Formula; Symmetry; Theory; Electronic dielectric constant; Lowest optical phonon frequency ω_opt(Γ) [cm^-1]; ω_max(Γ) with LO–TO splitting [cm^-1]
CdAlSbTe; Pmn21; HSEsol; 8.57; 36; 336
ilmenite SnMgO₃; -; r2SCANh; 3.43; 163; 709